Computed values

With PBEsol on HSE06 geometries, we obtain for the Sc–Mg complex (Sc_Al–Mg_Al) in wurtzite aluminum nitride (space group P6₃mc, hexagonal) (charge 0, spin 1/2, about Cs symmetry, nucleus: Sc with 4 N at 2.04 to 2.05 Å, part of the defect, 4.98 Å from the atom with the most spin) (remark: not checked against measurements) a scandium-45 quadrupole coupling constant (QCC) of -9.94 MHz.
With DD-PBE0 on HSE06 geometries, we obtain for a Sc-on-Si substitution (Sc_Si) in 4H-silicon carbide (space group P6₃mc, hexagonal) (4H polytype, charge 0, spin 1/2, on the quasi-cubic site of Si, about Cs symmetry, nucleus: Sc with 4 C at 2.10 to 2.16 Å, part of the defect, 2.16 Å from the atom with the most spin) (remark: not checked against measurements) a scandium-45 quadrupole coupling constant (QCC) of -13.5 MHz.
Calculations on the Sc–Ca complex (Sc_Ga–Ca_Ga) in wurtzite gallium nitride (space group P6₃mc, hexagonal) (charge 0, spin 1/2, about C1 symmetry, nucleus: Sc with 4 N at 2.01 to 2.08 Å, part of the defect, 4.9 Å from the atom with the most spin) with PBEsol on HSE06 geometries (remark: not checked against measurements) yield a scandium-45 quadrupole coupling constant (QCC) of 9.04 MHz.
Calculations on the Sc–Sc complex (Sc_Hf–Sc_Hf) in monoclinic hafnium oxide (space group P2₁/c, monoclinic) (charge -1, spin 1/2, about C1 symmetry, nucleus: Sc with 7 O at 2.06 to 2.33 Å, part of the defect, 2.17 Å from the atom with the most spin) with PBEsol on HSE06 geometries (remark: not checked against measurements; this charge is never the stable one) yield a scandium-45 quadrupole coupling constant (QCC) of -9.28 MHz.